First-principles data

| Compound | Space group | Case | Method | Remark | Result |
|---|---|---|---|---|---|
| Ir2Cu2Ni | R-3m | on the lattice of Ir2Cu2Pd | HSE06 | - | DOS within ~0.2 eV of EF 0.486 states/eV per atom; near-EF spin polarization 4.18 %; maximum local spin moment 1.157 Bohr magnetons |
| Ni4N | Pm-3m | +2.4% biaxial strain in the (001) plane, other dimensions held | optB88-vdW+SOC | - | DOS within ~0.2 eV of EF 1.686 states/eV per atom; maximum local spin moment 0.642 Bohr magnetons; largest single-atom μ_orb (magnitude) 0.105 Bohr magnetons |
| Pt5Au | P4/mmm | at 5 GPa | TM | - | DOS within ~0.2 eV of EF 1.429 states/eV per atom |
| orthorhombic ordered Hf0.2Zr0.8 | Immm, No. 71 | (010) biaxial strain, ε = +2% | r2SCAN+SOC | - | DOS within ~0.2 eV of EF 0.835 states/eV per atom; strain energy 11.52 meV atom⁻¹; ⟨σ∥⟩ (tension positive) 3.817 GPa |
| tetragonal Zr5Ru3 | P4/mmm, No. 123 | under uniaxial strain of -2.25% in the [110] direction | PBEsol | - | DOS within ~0.2 eV of EF 0.696 states/eV per atom; strain energy 4.593 meV atom⁻¹; axial stress under uniaxial loading (tensile positive) -3.589 GPa |
| monoclinic NbAl | Cm, No. 8 | - | PBEsol | - | DOS within ~0.2 eV of EF 0.617 states/eV per atom; directionally averaged bare plasma frequency 2.285 eV; orientation-averaged ρλ product 24.94 10⁻¹⁶ Ω m² |
| trigonal MgLuNi2P2 | P-3m1, No. 164 | - | HSEsol | - | DOS within ~0.2 eV of EF 0.220 states/eV per atom |
| tetragonal TaSe4 | P4/mcc, No. 124 | - | HLE17 | doubtful | DOS within ~0.2 eV of EF 0.276 states/eV per atom |
| tetragonal WAgPtNi | I-4m2, No. 119 | - | LDA | - | DOS within ~0.2 eV of EF 0.836 states/eV per atom; average electron speed at the Fermi level 2.660 10⁵ m/s |
| NbF4 | I4/mmm | +2% uniaxial strain along [100], other dimensions held | HSE06 | - | DOS within ~0.2 eV of EF 0.252 states/eV per atom |
| orthorhombic BaAsF | Cmcm, No. 63 | (001) biaxial strain, ε = -1% | r2SCAN+SOC | doubtful | DOS within ~0.2 eV of EF 0.160 states/eV per atom |
| SrCaLa2Cu | P4/mmm | - | SG4 | - | DOS within ~0.2 eV of EF 1.685 states/eV per atom |